DFT results

When Y2CrMnO6 (space group P-6m2, no. 187) is calculated with MACE-MPA-0 (machine-learned potential) (remark: without LO-TO splitting), the top optical phonon is 704 cm⁻¹.
When Mn2PdZn (space group P4/mmm, no. 123) (under biaxial strain of -0.5% in the (001) plane) is calculated with DFT-PBE, the lattice constant a is 3.148 Å, the lattice constant c is 5.879 Å, the density is 8.027 g/cm³, the mean distance to the nearest neighbour is 2.661 Å, the shortest distance from Mn to its first shell of neighbours is 2.655 Å and the longest distance from Mn to its first shell of neighbours is 3.148 Å.